[r²SCAN] SrCa5O6 (C2/m): modulus of rigidity (G) = 76 GPa, E = 186 GPa
[r²SCAN+U] GaCrO3 (C2/c): modulus of rigidity (G) = 81 GPa, E = 213 GPa